At the BEEF-vdW level, a (110)-oriented tetragonal PtCo2 surface (I4/mmm) (film 7.4 angstroms in thickness) shows a WF of 5.22 eV.

At the GGA-PBEsol level, a (010)-oriented orthorhombic Ir5Mn surface (Cmmm) (film 22.7 angstroms in thickness) shows an average nearest-neighbour interatomic distance of 2.630 Å, a z_max − z_min of the slab's atomic positions of 20.59 Å and a minimum distance between any two atoms of 2.560 Å.